DFT results

formula & space group & system & method & hole mass (harmonic mean over directions) [m_e] \\
\hline
Li2 Nb1 O6 Ta1 & R3 & superlattice with 1/1 periodicity & DFT-PBEsol & 2.056 \\
Bi1 Li2 Nb1 O6 & R-3 & superlattice with 1/1 periodicity & DFT-PBEsol & 2.252 \\